Calculated properties

Calculations on ZnPt$_2$Fe (P4/mmm) with MACE-MPA-0 (machine-learned potential) yield an enthalpy of formation of -0.4 eV atom⁻¹.
Calculations on Mo$_2$VSn$_2$Se$_{10}$ (P$\bar{3}$m1) with rVV10 yield an enthalpy of formation of -0.3 eV atom⁻¹.